DFT results

We ran PET-OMat-S (machine-learned potential) on ordered PbSnSTe0.5Se0.5 (Pm, monoclinic) (superlattice with 1/1 periodicity) and found that its shear modulus (Hill average) is 17.53 GPa and its Young's modulus (Hill average) is 44.41 GPa.
When ordered Ti2Al0.5In0.5N (P-3m1, trigonal) (superlattice with 2/2 periodicity) is calculated with PET-MAD-S 1.6 (machine-learned potential), the shear modulus (Hill average) is 104.4 GPa, the Young's modulus (Hill average) is 250.3 GPa, the Poisson's ratio (Hill average) is 0.198, the longitudinal speed of sound in a polycrystal is 7.143 km/s, the transverse speed of sound in a polycrystal is 4.381 km/s and the elastic Debye temperature is 600.5 K.
When Hg4TeSSe2 (P3m1) (1 + 1 superlattice) is calculated with PBE (remark: doubtful), the shear modulus (Hill average) is 11.42 GPa, the Young's modulus (Hill average) is 31.30 GPa, the elastic constant C11 is 54.85 GPa, the elastic constant C12 is 37.40 GPa, the elastic constant C13 is 27.11 GPa and the elastic constant C33 is 70.42 GPa.
We ran PBEsol on In3PAs2 (Imm2, orthorhombic) (remark: doubtful) and found that its shear modulus (Hill average) is 27.22 GPa, its Young's modulus (Hill average) is 70.79 GPa, its Poisson's ratio (Hill average) is 0.300, its Vickers hardness (empirical estimate) is 4.110 GPa, its longitudinal speed of sound in a polycrystal is 4.229 km/s and its transverse speed of sound in a polycrystal is 2.259 km/s.
We ran EAM (force field) on Fe2Co2PdPtNi2 (R3m, rhombohedral) (superlattice with 1/1 periodicity) and found that its shear modulus (Hill average) is 50.94 GPa, its Young's modulus (Hill average) is 138.4 GPa, its elastic constant C11 is 260.4 GPa, its elastic constant C12 is 130.3 GPa, its elastic constant C13 is 104.2 GPa and its elastic constant C33 is 271.6 GPa.
When Li2Ag4SnGe (P4/nmm) (2 + 2 superlattice) is calculated with PET-OMat-S (machine-learned potential), the shear modulus (Hill average) is 17.03 GPa, the Young's modulus (Hill average) is 46.81 GPa, the Poisson's ratio (Hill average) is 0.374, the longitudinal speed of sound in a polycrystal is 3.369 km/s, the transverse speed of sound in a polycrystal is 1.510 km/s and the elastic Debye temperature is 194.6 K.
When Ta4Nb2C3N3 (P-62m, hexagonal) (superlattice with 1/1 periodicity) is calculated with PET-OMat-S (machine-learned potential), the shear modulus (Hill average) is 185.4 GPa, the Young's modulus (Hill average) is 462.6 GPa, the elastic constant C11 is 547.4 GPa, the elastic constant C12 is 172.3 GPa, the elastic constant C13 is 149.6 GPa and the elastic constant C33 is 721.6 GPa.
When gallium arsenide (GaAs) is calculated with PET-OMat-S+D3(BJ) (machine-learned potential), the shear modulus (Hill average) is 39.25 GPa, the Young's modulus (Hill average) is 98.36 GPa, the elastic constant C11 is 102.4 GPa, the elastic constant C12 is 48.41 GPa, the elastic constant C44 is 50.47 GPa and the Poisson's ratio (Hill average) is 0.253. Measurements on GaAs (F-43m) find a shear modulus of 48.8 GPa (zincblende, isotropic polycrystal average), a Young's modulus of 120 GPa (zincblende), a C11 of 118.1 GPa, a C12 of 53.8 GPa (zinc blende, 300 K), a C44 of 60 GPa (zincblende, 298 K) and a Poisson's ratio of 0.29 (sphalerite).
When CoRh (P4/mmm, tetragonal) (superlattice with 1/1 periodicity) is calculated with PET-OMat-S (machine-learned potential), the shear modulus (Hill average) is 118.8 GPa, the Young's modulus (Hill average) is 225.3 GPa, the Poisson's ratio (Hill average) is -0.051, the longitudinal speed of sound in a polycrystal is 4.556 km/s, the transverse speed of sound in a polycrystal is 3.299 km/s and the elastic Debye temperature is 459.5 K.
When In6N2P2SbAs (P3m1) (1 + 1 superlattice) is calculated with PET-OMat-S (machine-learned potential), the shear modulus (Hill average) is 22.95 GPa, the Young's modulus (Hill average) is 60.79 GPa, the elastic constant C11 is 86.43 GPa, the elastic constant C12 is 41.86 GPa, the elastic constant C13 is 37.02 GPa and the elastic constant C33 is 118.1 GPa.
When ordered Pb2CSi0.5Ge0.5 (Pm, monoclinic) (superlattice with 1/1 periodicity) is calculated with PET-MAD-S 1.6 (machine-learned potential), the shear modulus (Hill average) is 24.54 GPa and the Young's modulus (Hill average) is 64.01 GPa.
We ran SevenNet-l3i5+D3(BJ) (machine-learned potential) on ScGaInN3 (Pm, monoclinic) (superlattice with 1/1 periodicity) and found that its shear modulus (Hill average) is 51.32 GPa and its Young's modulus (Hill average) is 138.0 GPa.